Calculated properties

According to r²SCAN+rVV10 on rescaled PBEsol geometries, Ir (3 0 1) in Fm-3m, no. 225 (non-reconstructed, misoriented from the (100) plane) (remark: not checked against measurements) has a surface energy of 3.71 J/m2.